optB88-vdW predicts that a sodium substitutional on calcium in Ca1 Fe1 N1 P1 in P4/nmm (1 of 8 replaced) (remark: doubtful: it includes the strain energy of another functional's geometry) has a substitution energy of 2.40 eV.
HSE06 predicts that a neutral vacant cobalt site in Co4 Ir1 Nb1 in F4̄3m (24 atoms/cell) has a largest spin moment on one atom of 2.218 μB.
rVV10 predicts that a neutral vacant gallium site (site 4 of 7) in Al1 Ga7 Se7 Te1 in P3m1 (48-atom supercell, referenced to the pure elements) has a formation energy of 2.55 eV.
HSE06 gives the (001) Ta2 W1 surface in I4/mmm (t_film = 4.9 Å) (remark: doubtful: it includes the strain energy of another functional's geometry) a surface energy of 2.95 J/m².
r²SCAN gives the (100) As1 La1 Rh2 Sb1 surface in P4/nmm (t_film = 4.4 Å) a mean distance to the nearest neighbour of 2.530 Å, a distance between the film's outermost nuclei of 3.144 Å and a shortest distance between two atoms of 2.365 Å.
r²SCAN gives Cs1 I6 Rb2 Y1 in R3 a lattice constant a of 9.028 Å and a lattice constant c of 23.07 Å.
HSE06 predicts that Ag1 Al3 Ni1 in I4mm has a density of states within about 0.4 eV of the Fermi level of 0.340 states/eV per atom.
HSE06 gives a neutral P-on-Be antisite in SrBe2P2 in I4/mmm (25-atom cell) a calculated widest gap near the Fermi level of 0.439 eV and a calculated gap between filled and empty levels of 0.000 eV.
mBEEF gives Rb2PdH4 in P42/mnm a formation energy of -0.39 eV per atom.
PBEsol predicts that a selenium substitutional on arsenic (4-fold site) in Ag1 As3 Ca2 Cu4 in C222 (1 of 9 replaced) has a substitution energy of -0.09 eV.
optPBE-vdW predicts that a neutral S vacancy (site 5 of 6) in Cd5Zn3S6Te2 in R3m (48-atom cell) has a calculated gap between filled and empty levels of 0.000 eV.
r²SCAN predicts that ZrCoCu2 in I4/mmm has a density of states within about 0.4 eV of the Fermi level of 0.347 states/eV per atom.